Simulation summary

B3LYP run on La4Cu6MnS10 [P-1] (remark: in its own antiferromagnetic order) finished: net magnetic moment μ = 0.00 μB per atom
optB88-vdW run on europium oxysulfate [C2/c] finished: net magnetic moment μ = 1.33 μB per atom
LAK run on CsCl-type RhHf finished: net magnetic moment μ = 0.00 μB per atom
r²SCAN+U run on perovskite dysprosium orthoferrite (remark: in its own antiferromagnetic order; 4f moments left out) finished: net magnetic moment μ = 0.00 μB per atom
revPBE+D3 run on cubic perovskite potassium nickel trifluoride (remark: in its own antiferromagnetic order) finished: net magnetic moment μ = 0.00 μB per atom
vdW-DF2 run on Na2Ti2As2O [I4/mmm] (remark: in its own antiferromagnetic order) finished: net magnetic moment μ = 0.00 μB per atom
revPBE run on beta-tungsten oxide (W₁₀O₂₉) finished: net magnetic moment μ = 0.00 μB per atom
revPBE+D3 run on nickel subsulfide [R32] (remark: D3 may have made this false) finished: net magnetic moment μ = 0.00 μB per atom
PBE+D3 run on Sn₃Ce [Pm3̄m] (remark: in its own antiferromagnetic order) finished: net magnetic moment μ = 0.00 μB per atom
B3LYP run on tetragonal europium orthovanadate [I4₁/amd] finished: net magnetic moment μ = 1.00 μB per atom
vdW-DF-cx run on schafarzikite (FeSb₂O₄) (remark: in its own antiferromagnetic order) finished: net magnetic moment μ = 0.00 μB per atom
r2SCAN run on ytterbium phosphate [I4₁/amd] (remark: in its own antiferromagnetic order) finished: net magnetic moment μ = 0.00 μB per atom